compound & system & theory & remark & Ea,overall (largest rise from any state to a later one, incl. desorption) [eV] \\
\hline
amorphous-phase HfO2, θ(F) = 6.7 nm⁻² & ligand transfer F* + HI → I* + HF, which hands I to a top Hf atom (originally bonded to 5 F and 1 O), surface area of 1.19 nm² per cell & HSE06-D3(BJ)//r2SCAN+rVV10 & r2SCAN+rVV10 missed its lab check on barriers; a more strongly bound state lies off this path; one patch of a glass that a learned potential made; the barrier may be largely the molecule's release from another site; the saddle covers only part of the step; the surface is metastable, as it has a lower form & 0.77 \\